Computed values

| formula | space group | method | remark | mixing enthalpy with respect to I4/mmm LaAu4Ag2 and I4/mmm YAu4Ag2 [meV per atom] |
|---|---|---|---|---|
| LaYAu8Ag4 | P4/mmm | vdW-DF | doubtful: it includes the strain energy of another functional's geometry | 1.237 |